DFT results

According to DFT (LDA), ordered Ta0.5Nb0.5Os4 [C2] (compare: mixture) has a computed band gap in LDA of 0.00 eV.
At the DFT (LDA) level, Ca11La3Sm2O14 [P4mm] (compare: mixture) (remark: 4f levels left out) shows a computed band gap in LDA of 0.00 eV.
At the DFT (LDA) level, Y2PtAs2 [P63mc] (compare: mixture) shows a computed band gap in LDA of 0.00 eV.